compound; case; method; remark; result
polar o-Hf0.5Zr0.5O2 with 6.25% of the cations replaced by Ti; (111) film at -2% biaxial strain, one quasi-random Hf15Zr15Ti2O64 cell; r2SCAN+rVV10; -; "volume per cation site 32.41 Å³; mean polar displacement of the anions from their fluorite sites 0.301 Å; mean in-plane stress (positive if tensile) -8.6 GPa"
Li and Ga co-doped wurtzite ZnO (25% and 25% of cation sites, respectively); stress-free, one quasi-random Zn24Li12Ga12O48 cell; r2SCAN+rVV10; -; "volume per cation site 22.41 Å³; c/a ratio 1.600; mean internal parameter u 0.3798"
wz-AlN with a cation-site Sc concentration of 50%; (0001) film at -2% biaxial strain, one quasi-random Al24Sc24N48 cell, lowest unconstrained path found for polarization reversal in 48 formula units; r2SCAN+rVV10; -; "volume per cation site (at the transition state) 23.96 Å³; c/a ratio (at the transition state) 1.516; theoretical band gap (at the transition state) 2.88 eV"
wurtzite GaN with Sc on 25% of the cation sites; (0001) film at 0% biaxial strain, one quasi-random Ga36Sc12N48 cell, lowest unconstrained path found for polarization reversal in 48 formula units; r2SCAN+rVV10; -; "volume per cation site (at the transition state) 24.34 Å³; c/a ratio (at the transition state) 1.612; theoretical band gap (at the transition state) 2.57 eV"
polar orthorhombic (Pca21) ZrO2 with Si on 6.25% of the cation sites; (111) film at -2% biaxial strain, one quasi-random Zr30Si2O64 cell, uniform polarization reversal with oxygen crossing the cation planes, through Pbcm; r2SCAN+rVV10; the polar phase is strongly distorted; "volume per cation site (at the transition state) 32.69 Å³; theoretical band gap (at the transition state) 4.31 eV"
Li and Sc co-doped wurtzite ZnO (4.17% and 4.17% of cation sites, respectively); stress-free, one quasi-random Zn44Li2Sc2O48 cell; r2SCAN+rVV10; -; "volume per cation site 23.46 Å³; c/a ratio 1.602; mean internal parameter u 0.3814"
wurtzite AlN alloyed with Zn at 2.08% of the metal sites and O at 2.08% of the non-metal sites; stress-free, one quasi-random Al47ZnN47O cell, lowest unconstrained path found for polarization reversal in 48 formula units; r2SCAN+rVV10; -; "volume per cation site (at the transition state) 21.22 Å³; c/a ratio (at the transition state) 1.621; theoretical band gap (at the transition state) 4.11 eV"
polar o-phase of ZrO2 (Pca2₁); (011) film at +1% biaxial strain; r2SCAN+rVV10; -; "volume per cation site 34.29 Å³; mean polar displacement of the anions from their fluorite sites 0.280 Å; mean in-plane stress (positive if tensile) 3.4 GPa"
boron-doped zinc blende GaN, 12.5 at.% on the cation sublattice; stress-free, one quasi-random Ga42B6N48 cell; r2SCAN+rVV10; -; volume per cation site 21.00 Å³
Pca2₁ HfO2 with 6.25% Sc on cation sites, compensated by vacancies on 1.56% of O sites; (111) film at +1% biaxial strain, one quasi-random Hf30Sc2O63 cell; r2SCAN+rVV10; -; "volume per cation site 33.52 Å³; mean polar displacement of the anions from their fluorite sites 0.264 Å; mean in-plane stress (positive if tensile) 3.7 GPa"
polar o-ZrO2 with 12.5% of the cations replaced by Ce; stress-free, one quasi-random Zr28Ce4O64 cell; r2SCAN+rVV10; -; "volume per cation site 34.87 Å³; mean polar displacement of the anions from their fluorite sites 0.265 Å"
wz-Al0.83Sc0.17N with a cation-site In concentration of 16.7%; stress-free, one quasi-random Al32Sc8In8N48 cell; r2SCAN+rVV10; -; "volume per cation site 23.43 Å³; c/a ratio 1.586; mean internal parameter u 0.3846"
wurtzite GaN with Sc on 41.7% of the cation sites; (0001) film at +3% biaxial strain, one quasi-random Ga28Sc20N48 cell; r2SCAN+rVV10; -; "volume per cation site 25.28 Å³; c/a ratio 1.443; mean internal parameter u 0.4108; mean in-plane stress (positive if tensile) 6.4 GPa"
wz-ZnO with a cation-site Ca concentration of 8.33%; (0001) film at -3% biaxial strain, one quasi-random Zn44Ca4O48 cell; r2SCAN+rVV10; -; "volume per cation site 23.48 Å³; c/a ratio 1.698; mean internal parameter u 0.3665; mean in-plane stress (positive if tensile) -5.9 GPa"
wz-GaN with a cation-site Lu concentration of 33.3%; (0001) film at -2% biaxial strain, one quasi-random Ga32Lu16N48 cell; r2SCAN+rVV10; -; "volume per cation site 25.19 Å³; c/a ratio 1.633; mean internal parameter u 0.3785; mean in-plane stress (positive if tensile) -5.6 GPa"
polar o-ZrO2 with 6.25% of the cations replaced by Ge; (001) film at -3% biaxial strain, one quasi-random Zr30Ge2O64 cell, lowest unconstrained path found for polarization reversal in 32 formula units; r2SCAN+rVV10; -; "volume per cation site (at the transition state) 32.53 Å³; theoretical band gap (at the transition state) 4.35 eV"
wz-Al0.75Sc0.25N with a cation-site B concentration of 8.33%; (0001) film at -2% biaxial strain, one quasi-random Al32Sc12B4N48 cell, lowest unconstrained path found for polarization reversal in 48 formula units; r2SCAN+rVV10; -; "volume per cation site (at the transition state) 21.74 Å³; c/a ratio (at the transition state) 1.619; theoretical band gap (at the transition state) 3.32 eV"
Pca2₁ Hf0.5Zr0.5O2 with 6.25% La on cation sites, compensated by vacancies on 1.56% of O sites; (001) film at +1% biaxial strain, one quasi-random Hf15Zr15La2O63 cell; r2SCAN+rVV10; -; "volume per cation site 34.64 Å³; mean polar displacement of the anions from their fluorite sites 0.267 Å; mean in-plane stress (positive if tensile) 4.1 GPa"
antipolar Pbca HfO2 doped with 6.25 cat.% Si that successively fills adjacent cation planes perpendicular to the b axis of the polar phase; stress-free, Hf30Si2O64 cell; r2SCAN+rVV10; -; volume per cation site 32.51 Å³
Pca2₁ Hf0.5Zr0.5O2 with 6.25% Gd on cation sites, compensated by vacancies on 1.56% of O sites; (001) film at 0% biaxial strain, one quasi-random Hf15Zr15Gd2O63 cell, uniform polarization reversal with the polar and spacer layers swapping roles; r2SCAN+rVV10; 4f levels left out; "volume per cation site (at the transition state) 33.99 Å³; theoretical band gap (at the transition state) 4.08 eV"
rock salt AlN with Sc on 45.8% of the cation sites; stress-free, one quasi-random Al26Sc22N48 cell; r2SCAN+rVV10; -; volume per cation site 19.49 Å³
polar orthorhombic Hf0.5Zr0.5O2 whose cation sites are 12.5% Y and 6.25% Ge, with 3.12% of the O sites vacant to compensate; stress-free, one quasi-random Hf13Zr13Y4Ge2O62 cell; r2SCAN+rVV10; -; "volume per cation site 34.06 Å³; mean polar displacement of the anions from their fluorite sites 0.237 Å"
polar o-phase of Hf0.5Zr0.5O2 (Pca2₁); (111) film at +1% biaxial strain, one quasi-random Hf16Zr16O64 cell; r2SCAN+rVV10; -; "volume per cation site 33.89 Å³; mean polar displacement of the anions from their fluorite sites 0.279 Å; mean in-plane stress (positive if tensile) 3.7 GPa"
ferroelectric orthorhombic (Pca2_1) Hf0.25Zr0.75O2 with 3.12% uncompensated oxygen vacancies (per O site); stress-free, one quasi-random Zr24Hf8O62 cell; r2SCAN+rVV10; -; "volume per cation site 33.57 Å³; mean polar displacement of the anions from their fluorite sites 0.305 Å"
wurtzite AlN with B on 16.7% of the cation sites; stress-free, one quasi-random Al40B8N48 cell, uniform polarization reversal through the layered hexagonal structure; r2SCAN+rVV10; -; "volume per cation site (at the transition state) 18.98 Å³; c/a ratio (at the transition state) 1.439; theoretical band gap (at the transition state) 3.62 eV"
antipolar orthorhombic Pbca HfO2 with cation fractions of 12.5% yttrium and 12.5% tantalum; stress-free, one quasi-random Hf24Y4Ta4O64 cell; r2SCAN+rVV10; -; volume per cation site 33.25 Å³
wurtzite Al0.67Sc0.33N with Ca on 2.08% of the cation sites and Hf on 2.08% of the cation sites; stress-free, one quasi-random Al30Sc16HfCaN48 cell, uniform polarization reversal through the layered hexagonal structure; r2SCAN+rVV10; -; "volume per cation site (at the transition state) 22.44 Å³; c/a ratio (at the transition state) 1.292; theoretical band gap (at the transition state) 2.07 eV"
wz-Al0.75Sc0.25N with a cation-site La concentration of 8.33%; (0001) film at -3% biaxial strain, one quasi-random Al32Sc12La4N48 cell, uniform polarization reversal through the layered hexagonal structure; r2SCAN+rVV10; -; "volume per cation site (at the transition state) 23.95 Å³; c/a ratio (at the transition state) 1.699; theoretical band gap (at the transition state) 1.91 eV"
Pca2₁ ZrO2 with 3.12% Ca on cation sites, compensated by vacancies on 1.56% of O sites; (001) film at -2% biaxial strain, one quasi-random Zr31CaO63 cell; r2SCAN+rVV10; -; "volume per cation site 33.17 Å³; mean polar displacement of the anions from their fluorite sites 0.291 Å; mean in-plane stress (positive if tensile) -9.4 GPa"
wz-AlN with a cation-site B concentration of 16.7%; (0001) film at 0% biaxial strain, one quasi-random Al40B8N48 cell, lowest unconstrained path found for polarization reversal in 48 formula units; r2SCAN+rVV10; -; "volume per cation site (at the transition state) 19.42 Å³; c/a ratio (at the transition state) 1.631; theoretical band gap (at the transition state) 4.64 eV"
Pca2₁ Hf0.5Zr0.5O2 with 6.25% Cr on cation sites, compensated by vacancies on 1.56% of O sites; stress-free, one quasi-random Hf15Zr15Cr2O63 cell, lowest unconstrained path found for polarization reversal in 32 formula units; r2SCAN+rVV10; the saddle is unconfirmed; "volume per cation site (at the transition state) 33.37 Å³; theoretical band gap (at the transition state) 1.79 eV"
polar o-HfO2 with 6.25% of the cations replaced by Ce; (001) film at -3% biaxial strain, one quasi-random Hf30Ce2O64 cell, uniform polarization reversal with oxygen crossing the cation planes, through Pbcm; r2SCAN+rVV10; -; "volume per cation site (at the transition state) 32.24 Å³; theoretical band gap (at the transition state) 2.32 eV"